Simulation summary

Formula; Symmetry; Method; Remark; Alloy formation enthalpy from the Pmmm parent compounds MnCoNi4 and MnFeNi4 [meV/atom]; Hill-averaged Poisson ratio; Aggregate compressional wave velocity V_P [km s⁻¹]; Isotropic aggregate V_S [km s⁻¹]; Debye temperature Θ_D from the average sound velocity [K]
Mn2FeCoNi8; No. 69; GGA-PBEsol; not the ground state; -5.170; 0.270; 5.999; 3.367; 508.7